First-principles data

According to RPBE, DyFe3Co2 (space group #191) (compare: mixture) (remark: 4f moments left out) has a largest magnetic moment on any atom in GGA-RPBE of 2.58 μB.